c-Zr₃N₄, ruthenium atom occupying a zirconium lattice site, 1 in 12; RS-DDH+SOC (remark: doubtful); computed widest band gap in the vicinity of the Fermi level 0.632 eV; vs expt.: undoped Zr3N4 (cubic (c-Zr3N4), I-43d): band gap = 1.6 eV
Ba2ZrPdO6 [Fm-3m], V substituting for Zr, 1 in 4; SCAN+rVV10 (remark: doubtful); total spin magnetic moment of the cell 0.407 μ_B; maximum atom-resolved spin moment 0.121 μ_B
SmTlS₂ [R3̄m, rhombohedral], (112̄0) slab, 4.1 Å film; SevenNet-0 (machine-learned potential); surface formation energy 0.45 J m⁻²
LaYNiCu [Amm2, orthorhombic], neutral antisite nickel on the copper sublattice, 24-atom cell; LDA; density of states N(E) averaged over approximately EF ± 0.4 eV 0.851 states/eV per atom
Ti₄AlSiN₂ [P6̄m2, hexagonal], neutral antisite nitrogen on the silicon sublattice, 32-atom cell, from the pure elements; HSE06 (remark: doubtful: it includes the strain energy of another functional's geometry); formation energy E_f 1.24 eV
WPt3Ni, (010) film, about 14 Å thick (on the ordered crystal's own axes), with Pd for the outermost Pt; PBEsol; mean NN distance 2.634 Å; vertical height h between the lowest and highest atoms 12.13 Å; shortest interatomic distance between a substituted site and the remainder of the film 2.626 Å
CaSb₂F₁₂ [C2, monoclinic], 2D sheet, 1 layer; LDA; conduction-band effective mass 0.97 m₀
TaNb₂WP₄ [Pmm2, orthorhombic], neutral antisite tantalum on the niobium sublattice (site 1 of 2), 32-atom cell; PBEsol; density of states N(E) averaged over approximately EF ± 0.4 eV 0.322 states/eV per atom
Ba3HfTiMnO9 [P3m1]; r²SCAN; maximum atom-resolved spin moment 2.623 μ_B
TaSn₄Se₁₀ [P3̄m1, trigonal], neutral selenium vacancy (site 5 of 5), 45-atom cell; rVV10 (remark: doubtful: the cells may differ in a second way, such as a distortion that only some of them made, so their differences needn't come from the stated change); density of states N(E) averaged over approximately EF ± 0.4 eV 0.241 states/eV per atom
MgNi₆AsP₃ [Amm2, orthorhombic]; LDA; density of states N(E) averaged over approximately EF ± 0.4 eV 0.536 states/eV per atom
Sn₂S₃Se [P3m1, trigonal], bromine atom occupying a sulfur lattice site (site 1 of 3), 1 in 12; r²SCAN+D3(BJ); lattice parameter a 3.727 Å; unit-cell parameter c 12.13 Å; avg. dopant–NN distance (3 neighbors) 2.861 Å; change in average atomic volume 2.005 %